Calculated properties

## InGaZnO₄ in the amorphous phase, Ga atom (bonded to 4 O; 3.42 Å from the defect) at an O vacancy holding two H (charge 0; as two H on metals; the missing O was bonded to 2 In, 1 Ga and 1 Zn; nearest metals In at 2.1 Å, Zn at 2.2 Å, Ga at 2.3 Å, In at 2.6 Å and Zn at 3.0 Å)
HSE06 on r2SCAN geometries results
remark: such values missed their lab check; a learned potential made the glass
NQCC C_Q for Ga-71: 27.2 MHz